{"compound": "gas-phase reaction Si(CH3)3(OCH3) + SiH(OSiH3)3 → Si(CH3)3(Si(OSiH3)3) + CH3OH", "system": "second reactant: a molecular model of a hydride; surface modeled: silica", "method": "ωB97M-V//ωB97X-D3(BJ)", "remark": "not checked against measurements", "reaction enthalpy at 298 K [kJ/mol]": 124.1, "Gibbs energy of reaction at 100 °C and 1 bar [kJ/mol]": 126.9, "Gibbs energy of reaction at 200 °C and 1 bar [kJ/mol]": 128.0, "Gibbs energy of reaction at 300 °C and 1 bar [kJ/mol]": 129.1, "Gibbs energy of reaction at 400 °C and 1 bar [kJ/mol]": 130.3}
{"compound": "the gas-phase dissociative ionization e⁻ + CdCl → Cd + Cl⁺ + 2 e⁻", "method": "ωB97M-V//ωB97X-D3(BJ)", "remark": "not checked against measurements", "thermochemical threshold energy at 0 K [eV]": 14.99}
{"compound": "individual Ag atom on a free-standing 1H-MoS2 monolayer in which O occupies one S site of the upper S plane", "system": "at the saddle point for penetration through the sheet", "method": "r²SCAN+rVV10", "deformation energy of the sheet [eV]": 7.43}
{"compound": "zinc- and silicon-codoped wurtzite GaN, with 16.7% and 16.7% of cation sites occupied, respectively", "system": "zero stress, single Ga32Zn8Si8N48 SQS, monodomain state", "method": "HSE06 hybrid DFT", "remark": "not checked against measurements", "piezoelectric constant e33 [C/m²]": 0.70, "piezoelectric constant e31 [C/m²]": -0.39, "piezoelectric constant e15 [C/m²]": -0.28, "piezoelectric constant e31,f of a clamped film [C/m²]": -0.57}
{"compound": "clean (0001) facet of Ru", "system": "reaction HfCp(OMe)3 → Hf(C5H5)(OMe)2* + OMe* (HfCp(OMe)3 = (cyclopentadienyl)trimethoxohafnium) at a full inhibitor layer of bis(dimethylamino)dimethylsilane (bound by SiMe2(NMe2)2 → SiC6H17N2* + ½ H2; 1.9 per nm²), in-plane cell area 1.57 nm²", "method": "rev-vdW-DF2//r²SCAN+rVV10", "remark": "not checked against measurements; the inhibitors move aside, over an unknown barrier", "transition-state energy (relative to the separated reactants) [eV]": 1.97, "activation barrier (from the adsorbed state) [eV]": 2.58, "shift of the transition-state energy by the inhibitor (inhibited less uninhibited surface, each at its best site) [eV]": 3.82, "reaction energy (from the separated reactants to the adsorbed products) [eV]": 1.22}
{"compound": "4H-silicon carbide", "system": "interstitial F neighboring a Si vacancy, 4H polytype, charge -2, spin 1/2, on the quasi-cubic site of Si, about Cs symmetry, nucleus: F with 1 C at 1.42 Å, part of the defect, 2.37 Å from the atom with the most spin", "method": "r²SCAN on HSE06 geometries", "remark": "in a test radical the isotropic part was over 25% off the all-electron value", "isotropic ¹⁹F hyperfine coupling a [MHz]": 126, "axial ¹⁹F hyperfine coupling b (A∥ = a + 2b) [MHz]": 64.9}
{"compound": "splitting of adsorbed SiHBr2 into adsorbed SiBr2 and one hydrogen adatom on the silicon-terminated (210) face of TiSi (axis lengths b < c < a)", "method": "rev-vdW-DF2", "Si-H distance in the transition state (breaking bond) [Å]": 1.98, "magnitude of the transition state's imaginary frequency (rigid slab) [cm-1]": 722, "net Bader charge on the adsorbate in the transition state [e]": -0.73, "zero-point correction to the forward barrier [eV]": -0.08}
{"compound": "LuSi", "space_group": "Cmcm", "system": "interstitial Lu", "method": "r2SCAN meta-GGA", "remark": "not checked against measurements; its lowest form is Lu on Si's site plus Si interstitial", "migration volume (along b) [Å³]": 11.1, "Vineyard attempt frequency (along b) [THz]": 13, "magnitude of the saddle's imaginary frequency (along b) [THz]": 0.6}
{"compound": "gaseous GeH(OMe)⁺", "system": "doublet, cation of: hydrido(methoxo)germanium", "method": "ωB97X-D3(BJ)", "zero-point energy [eV]": 1.306, "lowest harmonic wavenumber [cm-1]": 53, "highest harmonic wavenumber [cm-1]": 3208}
{"compound": "monoclinic (P21/c) Hf0.5Zr0.5O2", "system": "clamped to the polar phase's (111) plane at -2% biaxial strain, in its own lowest orientation, one quasi-random Hf16Zr16O64 cell", "method": "r²SCAN+rVV10", "remark": "not checked against measurements; the monoclinic phase is strongly distorted", "energy relative to the polar Pca21 film [meV per formula unit]": 11.3}
{"compound": "surface reaction CH3O_ads → HCHO_ads + H_ads on single-crystal Co(0001)", "method": "RPBE//rev-vdW-DF2", "remark": "not checked against measurements", "reaction energy (each species adsorbed separately) [eV]": 0.56}
{"compound": "SiHMe3 adsorbed on bare Si(100), with buckled dimers (p(2×2))", "system": "coverage 0.85 × 10¹⁴ cm⁻², molecular state", "method": "r²SCAN+rVV10", "remark": "this method missed its lab check", "adsorption energy (negative if bound) [eV]": -0.89}
{"compound": "Hf0.5Zr0.5O2 (Pca2₁) doped with Ce at 6.25% of the cation sublattice", "system": "(111) film, +3% biaxial strain, Hf15Zr15Ce2O64 SQS cell, homogeneous polarization switching via the tetragonal phase", "method": "HSE06 on r²SCAN+rVV10 geometries", "remark": "not checked against measurements; the tetragonal structure is no minimum here, so the path may pass by others", "switching barrier [meV per formula unit]": 11.4}
{"compound": "H-containing amorphous SiOCN (11 at.% H, simulated as Si40O40N18C10H14)", "system": "reaction Si-O + H2 → Si-H + H-O of one molecule with one Si-O bond, at one Si–O–Si linkage of 158°, 1.67 Å breaking bond selected for a low-energy saddle point, target Si bonded to 3 O and 1 C, leaving O to 2 Si", "method": "r²SCAN+rVV10", "remark": "this method missed its lab check on reaction energies; the glass is a bond-switching model", "free energy of reaction (each gas at 1 bar, 25 °C) [eV]": 1.52, "free energy of reaction (each gas at 1 bar, 400 °C) [eV]": 2.00, "free energy of reaction (each gas at 1 bar, 900 °C) [eV]": 2.66}
{"compound": "Br in place of one Ta atom 4.0 Å below the Al-terminated Al3Ta(110) surface", "system": "Br relaxes off the site", "method": "r²SCAN+rVV10 on rescaled rev-vdW-DF2 geometries", "remark": "the same calculation in rev-vdW-DF2 missed its lab check on pure metals", "substitution energy (Br taken from gaseous HBr minus ½ H2, Ta returned to solid Ta) [eV]": 3.89}
{"compound": "gaseous MoCp(allyl)(CO)⁻", "system": "doublet, anion of: (allyl)(carbonyl)(cyclopentadienyl)molybdenum", "method": "ωB97X-D3(BJ)", "Hirshfeld charge on the Mo atom [e]": 0.34, "Hirshfeld charge on the cyclopentadienyl ligand [e]": -0.40, "Hirshfeld charge on the allyl ligand [e]": -0.54, "Hirshfeld charge on the carbonyl ligand [e]": -0.40, "Hirshfeld spin population on the Mo atom": 0.76, "Hirshfeld spin population on the cyclopentadienyl ligand": 0.12}